{"compound": "cubic boron nitride", "system": "+3% biaxial strain in the (111) plane", "method": "r2SCAN", "energy difference ΔE with respect to the unstrained lattice [meV atom⁻¹]": 32.49, "average in-plane stress (tensile positive) [GPa]": 28.17}
{"compound": "Mo4 Se5 Te3", "space_group": "Pm", "system": "-1% biaxial strain in the (001) plane", "method": "SevenNet-0+D3(BJ) (machine-learned potential)", "energy difference ΔE with respect to the unstrained lattice [meV atom⁻¹]": 2.352, "average in-plane stress (tensile positive) [GPa]": -1.730}
{"compound": "Mo1 O6 W1", "space_group": "Cmm2", "system": "-1.5% uniaxial strain along [001]", "method": "PBE", "energy difference ΔE with respect to the unstrained lattice [meV atom⁻¹]": 0.772, "uniaxial stress σ (positive in tension) [GPa]": -1.021}
{"compound": "C1 Hf1 Se1 Zr1", "space_group": "R3m", "system": "+2.4% biaxial strain in the (0001) plane", "method": "SevenNet-0 (machine-learned potential)", "energy difference ΔE with respect to the unstrained lattice [meV atom⁻¹]": 13.96, "average in-plane stress (tensile positive) [GPa]": 5.529}
{"compound": "MgTiGeO5", "space_group": "Amm2", "system": "+3% biaxial strain in the (100) plane", "method": "PBEsol", "energy difference ΔE with respect to the unstrained lattice [meV atom⁻¹]": 20.48, "average in-plane stress (tensile positive) [GPa]": 9.439}
{"compound": "Ge1 Si1", "space_group": "P-3m1", "system": "+0.8% biaxial strain in the (11-20) plane", "method": "BLYP", "energy difference ΔE with respect to the unstrained lattice [meV atom⁻¹]": 1.241, "average in-plane stress (tensile positive) [GPa]": 1.054}
{"compound": "C1 Hf1 Mo2 N3 Ti1", "space_group": "P3m1", "system": "+1.2% uniaxial strain along [1-100]", "method": "PET-OMAD-S (machine-learned potential)", "energy difference ΔE with respect to the unstrained lattice [meV atom⁻¹]": 1.780, "uniaxial stress σ (positive in tension) [GPa]": 4.639}
{"compound": "As1 In4 P1 Sb2", "space_group": "Pm", "system": "+2% uniaxial strain along [100]", "method": "PET-OMAD-S (machine-learned potential)", "energy difference ΔE with respect to the unstrained lattice [meV atom⁻¹]": 1.363, "uniaxial stress σ (positive in tension) [GPa]": 0.743}